DFT results

rhombohedral tellurium (space group R-3), (10-11) surface, Te termination above Te, Te, Te and Te, from the bulk band edges / DFT-HSE06 / electron affinity: 4.15 eV; vs experiment: Te (P3121): electron affinity = 4.6 eV
tetragonal ordered Mg$_{0.4}$Cd$_{0.6}$Se (space group I-4m2), (1110) surface, Mg$_2$Cd$_3$Se$_5$ termination above Mg$_2$Cd$_3$Se$_5$, from the bulk band edges / DFT-HSE06 / electron affinity: 4.22 eV
inverse spinel copper(II) gallate (space group Imma), (001) surface, half a plane of Ga termination above 2 O, from the bulk band edges / DFT-HSE06 / electron affinity: 5.62 eV
monoclinic AsSe$_2$ (space group C2), (001) surface, Se termination above Se and As, from the bulk band edges / DFT-HSE06 / electron affinity: 3.71 eV
AgCuHgSiS4 (space group I-4), (001) surface, ending in Cu (out of AgCu) over 2 S, from the bulk band edges / DFT-r2SCAN / electron affinity: 4.58 eV
monoclinic Zn$_3$CaF$_8$ (space group Cm), (010) surface, Zn3CaF8 termination above Zn3CaF8, from the bulk band edges / DFT-r2SCAN / electron affinity: 2.92 eV
monoclinic MoLa$_2$N$_4$ (space group P2$_1$/c), (001) surface, LaN termination above N, from the bulk band edges / DFT-HSE06 / electron affinity: 1.13 eV
monoclinic SnZrF$_6$ (space group P2/c), (001) surface, F termination above F and F, from the bulk band edges / DFT-HSE06 / electron affinity: 3.39 eV
C2H3CuN4S (space group P21/c), (001) surface, ending in half a plane of N over H, from the bulk band edges / DFT-HSE06 / electron affinity: 2.91 eV
orthorhombic Fe$_4$Sr$_4$O$_{11}$ (space group Cmmm), (021) surface, Sr$_4$O$_4$ termination above O, from the bulk band edges / r2SCAN+U / electron affinity: 2.59 eV
CuC2N3 (space group Cmcm), (100) surface, ending in CuC2N3 over CuC2N3, from the bulk band edges / DFT-HSE06 / electron affinity: 3.11 eV
triclinic V$_4$MgO$_{10}$ (space group P-1), (001) surface, O termination above V, from the bulk band edges / DFT-HSE06 / electron affinity: 6.50 eV
monoclinic AgGeTaO$_5$ (space group C2/c), (110) surface, O termination above AgGe, from the bulk band edges / DFT-HSE06 / electron affinity: 3.59 eV
triclinic C$_6$H$_6$CdN$_{10}$O$_2$S (space group P-1), (101) surface, NS termination above N, from the bulk band edges / DFT-HSE06 / electron affinity: 2.57 eV
monoclinic AuYCaTe$_3$ (space group P2$_1$/m), (10-1) surface, Ca termination above Te, from the bulk band edges / r2SCAN+rVV10 / electron affinity: 3.45 eV
tetragonal ordered In$_{0.75}$Al$_{0.25}$Sb (space group I-42m), (110) surface, Sb termination above 2 In, from the bulk band edges / DFT-HSE06 / electron affinity: 4.07 eV
Na3As (space group P63/mmc), (10-11) surface, ending in Na over 2 Na, from the bulk band edges / DFT-HSE06 / electron affinity: 2.13 eV
Ba7Ir6O19 (space group C2/m), (001) surface, ending in Ba over O, from the bulk band edges / DFT-HSE06 / electron affinity: 2.35 eV
Ca2VO3 (space group P-3m1), (10-10) surface, ending in CaO over VO, from the bulk band edges / r2SCAN+U / electron affinity: 1.31 eV
monoclinic AgMnP$_2$O$_8$ (space group C2/m), (10-1) surface, O termination above O and 2 O, from the bulk band edges / DFT-HSE06 / electron affinity: 7.25 eV
Bi2O2Te (space group I4/mmm), (101) surface, ending in Bi over O, from the bulk band edges / DFT-r2SCAN / electron affinity: 3.68 eV
monoclinic PtLa$_2$CaO$_6$ (space group P2$_1$/c), (001) surface, half a plane of La termination above O, from the bulk band edges / DFT-r2SCAN / electron affinity: 0.68 eV
ZnAl2S4 (zinc aluminum sulfide) (space group I-4), (110) face, a half layer of AlS2 termination above ZnAlS2, from the bulk band edges / DFT-HSE06 / electron affinity: 3.69 eV
orthorhombic CuYO$_3$ (space group Pnma), (110) surface, half a plane of O termination above half a plane of O and Y, from the bulk band edges / DFT-HSE06 / electron affinity: 6.14 eV
orthorhombic cesium tetrafluoroantimonate(III) (space group Pbam), (110) surface, Cs termination above F, from the bulk band edges / DFT-r2SCAN / electron affinity: 0.88 eV
NbF4 (space group I4/mmm), (001) surface, ending in F over NbF2, from the bulk band edges / DFT-HSE06 / electron affinity: 4.87 eV
triclinic Pb$_4$Rb$_2$O$_7$ (space group P-1), (01-1) surface, 2 Rb termination above O, from the bulk band edges / DFT-HSE06 / electron affinity: 2.29 eV
orthorhombic Mn$_2$CaSrO$_6$ (space group Pmc2$_1$), (010) surface, 2 O termination above O, from the bulk band edges / r2SCAN+U / electron affinity: 5.33 eV
monoclinic ZrSeS$_2$ (space group P2$_1$/m), (101) surface, S termination above Se, from the bulk band edges / r2SCAN+rVV10 / electron affinity: 4.60 eV
orthorhombic ordered GeTe$_{0.25}$Se$_{0.75}$ (space group Pmn2$_1$), (110) surface, Se termination above Ge, from the bulk band edges / DFT-HSE06 / electron affinity: 3.90 eV
monoclinic GaTlI$_4$ (space group P2$_1$/c), (001) surface, I termination above I, from the bulk band edges / DFT-HSE06 / electron affinity: 3.60 eV
cubic barium yttrium tantalate (space group Fm-3m), (111) surface, half a plane of Y termination above BaO$_3$, from the bulk band edges / DFT-HSE06 / electron affinity: -1.25 eV